[DFT-r2SCAN] (101) twin plane in monoclinic HfO2 (remark: not checked against measurements): specific grain boundary energy = 0.624 J m-2, excess volume per unit area = 0.10 Å
[B3LYP-D4/C-PCM] the second transition state in the aqueous cleavage of the B-O bond of B(OH)2-OSi(OH)3 (a cluster model of borosilicate glass) by acid hydrolysis with H3O⁺, no further explicit waters, etchant at 1 mol/L, associative path; at this point: B-O breaks: d(B–O) for the bond to the leaving group = 1.797 Å, modulus of the imaginary frequency ω_i = 104 cm⁻¹
[rev-vdW-DF2] solid Ga2(C6H12NO)2(Me)4 (C6H12NO has SMILES CC([O-])=NC(C)(C)C), molecular crystal, space group P-1, hypothetical packing copied from the Al analogue: mass per unit volume = 1.339 g/cm³, Γ-point frequency of the lowest optical branch = 24 cm⁻¹
[ωB97M-V//ωB97X-D3(BJ)] gas-phase dissociation B(vinyl)Cl2 → BCl2 + C2H3 (remark: not checked against measurements): bond dissociation energy (BDE) at 0 K = 5.06 eV